Simulation summary

Formula, Symmetry, System, Method, Result
MoSTe3V, "P3m1, #156", -, DFT (r2SCAN), DOS near EF (about ±0.4 eV) 0.194 states/eV per atom; spin polarisation of the electronic states near the Fermi level -0.61 %; largest atomic spin magnetic moment 1.179 μ_B
CaLaCd2, -, "(110) film, about 11 Å thick, with Y for the outermost Ca", rVV10, vacuum work function 3.6 eV
FeSi2 (111), "Fm-3m, #225", 12.4 Å film, DFT (PBE), DOS near EF (about ±0.2 eV) 0.811 states/eV per atom; largest atomic spin magnetic moment 0.002 μ_B
GaSb, "P3m1, #156", "neutral Ga vacancy, 36-atom cell, Sb-rich", DFT (PBEsol), E_form 1.6 eV
CuPtSn2, -, "(10-10) film, about 11 Å thick", DFT (PBEsol), calculated band gap Eg 0.0 eV
ordered W0.5Mo0.5Si2 (110), "P4/mmm, #123", 4.5 Å film, DFT (r2SCAN), vacuum work function 4.4 eV
HfS2, "P6_3/mmc, #194", "sheet, 2 layers", DFT (PBEsol), valence band maximum below the vacuum level 6.7 eV
ordered Hf0.5Zr0.5S2, "C2/m, #12", "sheet, 2 layers", PBE+D3(BJ), cleavage energy 0.4 J/m^2